Calculated properties

TlErS2 (R-3m) by r2SCAN+rVV10 -> formation energy -1.74 eV/atom
ScZrAu2Ga2 (P-6m2) by r2SCAN (remark: metallic, and in good metals electrons carry most of the heat) -> bulk over shear modulus 2.23, longitudinal sound speed 4.41 km/s, transverse sound speed 2.34 km/s, mean sound speed 2.61 km/s, Debye temperature 295 K, minimum lattice thermal conductivity 0.73 W/(m K)
Ca3UZr2P6 (C2/m) by r2SCAN -> formation energy -1.45 eV/atom
Ca2NiRh4B4 (Fmmm) by r2SCAN -> reflectance (450 nm) 44 %, reflectance (550 nm) 52 %, reflectance (633 nm) 58 %, reflectance (650 nm) 59 %
SrIn3Ga (I4mm) by r2SCAN -> quadrupole coupling size (Ga) 8.42 MHz, highest NQR line (Ga) 4.21 MHz
BaAgF6 (P-1) by r2SCAN -> formation energy -2.26 eV/atom
Na4Fe2(PO4)3 (R-3c) by r2SCAN + spin-orbit coupling -> orbital moments (spins along c, Fe) 0.006 μB, orbital moments (spins along a, Fe) 0.044 μB
CsSn3Cl8 (Cm) by r2SCAN+rVV10 -> volume 33.3 Å³/atom
KYO2 (R-3m) by HSE06 -> calculated least direct gap 5.81 eV, calculated band gap with spin-orbit coupling 5.60 eV
Ba2SrYO4 (P2/m) by r2SCAN -> width of hyperbolic range 0.73 eV, mean interband ε2 from 800 to 2500 nm 0.92
Ba2Ga4SnGe3 (P-4m2) by r2SCAN -> nearest neighbours (Ga–Ge) 2.58 Å, nearest neighbours (Ga–Sn) 2.76 Å, nearest neighbours (Ba–Ga) 3.46 Å
Hf6CuZn5 (Immm) by r2SCAN -> nearest neighbours (Hf–Cu) 2.81 Å, nearest neighbours (Hf–Zn) 2.82 Å
Sc6RuRh5 (Cmmm) by r2SCAN -> volume 16.5 Å³/atom
KBaScCl6 (P-31c) by r2SCAN+rVV10 -> distance to the next valence band 0.00 eV
AmIrIn (P-62m) by r2SCAN -> magnetic moment 0.00 μB/atom
TlCa2MnCl8 (P2/m) by HSE06 -> sizes of the largest moments within atomic spheres (Mn) 4.50 μB, sizes of the largest moments within atomic spheres (Tl) 0.30 μB